{"compound": "dissociative electron attachment to gas-phase TeO2(OH)2 producing TeO2(OH)⁻ and OH", "method": "ωB97M-V//ωB97X-D3(BJ)", "remark": "not checked against measurements", "thermodynamic energy threshold E_thr at 0 K [eV]": -1.30}
{"compound": "gas-phase dissociative ionization e⁻ + SnMe2I2 → SnMeI2 + CH3⁺ + 2 e⁻", "method": "PBE0-D3(BJ)//ωB97X-D3(BJ)", "remark": "not checked against measurements", "thermodynamic energy threshold E_thr at 0 K [eV]": 12.67}
{"compound": "the gas-phase ion-pair formation e⁻ + SiClI2 → SiI2⁺ + Cl⁻ + e⁻", "method": "ωB97M-V//ωB97X-D3(BJ)", "remark": "not checked against measurements", "thermodynamic energy threshold E_thr at 0 K [eV]": 8.04}
{"compound": "gas-phase ion-pair formation e⁻ + AlH3(thf) → AlH3⁻ + THF⁺ + e⁻", "system": "thf: tetrahydrofuran", "method": "r²SCAN-D4//ωB97X-D3(BJ)", "remark": "not checked against measurements", "thermodynamic energy threshold E_thr at 0 K [eV]": 9.44}
{"compound": "the gas-phase dissociative electron attachment e⁻ + Zr(SH) → Zr⁻ + SH", "method": "CCSD(T)//ωB97X-D3(BJ)", "remark": "not checked against measurements; a ground state's spin is unsure; an atom's spin-orbit lowering may be too small; the neutral has a lower form", "thermodynamic energy threshold E_thr at 0 K [eV]": 3.00}
{"compound": "RuOCl2⁺ + Cl + 2e⁻ channel in electron ionization of gaseous RuOCl3", "method": "PBE0-D3(BJ)//ωB97X-D3(BJ)", "remark": "not checked against measurements", "thermodynamic energy threshold E_thr at 0 K [eV]": 12.15}
{"compound": "gas-phase dissociative ionization e⁻ + EtCOMe → CH3CH2CO⁺ + CH3 + 2 e⁻", "system": "parent molecule: 2-butanone", "method": "ωB97M-V//ωB97X-D3(BJ)", "thermodynamic energy threshold E_thr at 0 K [eV]": 10.31}
{"compound": "gas-phase dissociative ionization e⁻ + ZnEt2(thf) → ZnEt2⁺ + THF + 2 e⁻", "system": "thf: tetrahydrofuran", "method": "ωB97M-V//ωB97X-D3(BJ)", "remark": "not checked against measurements", "thermodynamic energy threshold E_thr at 0 K [eV]": 8.54}
{"compound": "the gas-phase dissociative ionization e⁻ + SnCl3(OSiH3) → SnCl3 + SiH3O⁺ (rearranged) + 2 e⁻", "method": "ωB97M-V//ωB97X-D3(BJ)", "remark": "not checked against measurements", "thermodynamic energy threshold E_thr at 0 K [eV]": 9.90}
{"compound": "gas-phase dissociative ionization e⁻ + RhCp(CO)(PMe3) → RhCp(CO) + PMe3⁺ + 2 e⁻", "method": "B2GP-PLYP-D3(BJ)//ωB97X-D3(BJ)", "remark": "not checked against measurements; a ground state's spin is unsure", "thermodynamic energy threshold E_thr at 0 K [eV]": 10.58}
{"compound": "gas-phase dissociative ionization e⁻ + GeCl3(NMe2) → GeCl2(NMe2)⁺ + Cl + 2 e⁻", "method": "PBE0-D3(BJ)//ωB97X-D3(BJ)", "remark": "not checked against measurements", "thermodynamic energy threshold E_thr at 0 K [eV]": 11.10}
{"compound": "gas-phase dissociative ionization e⁻ + HfCp(OMe)2 → Hf(OMe)2 + Cp⁺ + 2 e⁻", "method": "r²SCAN-D4//ωB97X-D3(BJ)", "remark": "not checked against measurements", "thermodynamic energy threshold E_thr at 0 K [eV]": 12.71}
{"compound": "gas-phase dissociative ionization e⁻ + InCl3(NHMe2) → InCl3⁺ + HNMe2 + 2 e⁻", "method": "r²SCAN-D4//ωB97X-D3(BJ)", "remark": "not checked against measurements", "thermodynamic energy threshold E_thr at 0 K [eV]": 12.28}
{"compound": "the gas-phase dissociative electron attachment e⁻ + SnMe3(dmp) → SnMe2(dmp)⁻ (rearranged) + CH3", "system": "dmp: 3-dimethylaminopropyl", "method": "B2GP-PLYP-D3(BJ)//ωB97X-D3(BJ)", "remark": "not checked against measurements", "thermodynamic energy threshold E_thr at 0 K [eV]": 1.34}
{"compound": "gas-phase ion-pair formation e⁻ + GaMe2(OiPr) → GaMe(OiPr)⁺ + CH3⁻ + e⁻", "method": "CCSD(T)//ωB97X-D3(BJ)", "remark": "not checked against measurements", "thermodynamic energy threshold E_thr at 0 K [eV]": 9.55}
{"compound": "gas-phase dissociative ionization e⁻ + Se(SiMe3)F → SeF + SiMe3⁺ + 2 e⁻", "method": "B2GP-PLYP-D3(BJ)//ωB97X-D3(BJ)", "remark": "not checked against measurements", "thermodynamic energy threshold E_thr at 0 K [eV]": 9.50}
{"compound": "gas-phase dissociative electron attachment e⁻ + AlMe(OiPr) → Al(OiPr) + CH3⁻", "method": "B2GP-PLYP-D3(BJ)//ωB97X-D3(BJ)", "remark": "not checked against measurements", "thermodynamic energy threshold E_thr at 0 K [eV]": 1.39}
{"compound": "electron-impact fragmentation of ClO3 gas into the cation ClO2⁺ and the atomic anion O⁻", "method": "B2GP-PLYP-D3(BJ)//ωB97X-D3(BJ)", "remark": "not checked against measurements", "thermodynamic energy threshold E_thr at 0 K [eV]": 10.46}
{"compound": "electron-impact fragmentation of SiHFClI gas into the cation SiHFCl⁺ and the atomic anion I⁻", "method": "CCSD(T)//ωB97X-D3(BJ)", "remark": "not checked against measurements", "thermodynamic energy threshold E_thr at 0 K [eV]": 8.29}
{"compound": "WOCl3(C2H4)⁺ + Cl + 2e⁻ channel in electron ionization of gaseous WOCl4(C2H4)", "method": "B2GP-PLYP-D3(BJ)//ωB97X-D3(BJ)", "remark": "not checked against measurements", "thermodynamic energy threshold E_thr at 0 K [eV]": 10.55}
{"compound": "electron-impact fragmentation of TiH2Cl gas into the cation TiHCl⁺ and the atomic anion H⁻", "method": "r²SCAN-D4//ωB97X-D3(BJ)", "remark": "not checked against measurements", "thermodynamic energy threshold E_thr at 0 K [eV]": 9.59}
{"compound": "the gas-phase dissociative ionization e⁻ + GeMe3(OCH2CF3) → GeMe3⁺ + OCH2CF3 + 2 e⁻", "method": "ωB97M-V//ωB97X-D3(BJ)", "remark": "not checked against measurements", "thermodynamic energy threshold E_thr at 0 K [eV]": 10.40}
{"compound": "the gas-phase dissociative ionization e⁻ + ZrCl(OMe)3 → Zr(OMe)3 + Cl⁺ + 2 e⁻", "method": "PBE0-D3(BJ)//ωB97X-D3(BJ)", "remark": "not checked against measurements", "thermodynamic energy threshold E_thr at 0 K [eV]": 18.10}
{"compound": "gas-phase ion-pair formation e⁻ + ZnCl2(py) → ZnCl2⁻ + pyridine⁺ + e⁻", "system": "py: pyridine", "method": "r²SCAN-D4//ωB97X-D3(BJ)", "remark": "not checked against measurements", "thermodynamic energy threshold E_thr at 0 K [eV]": 8.75}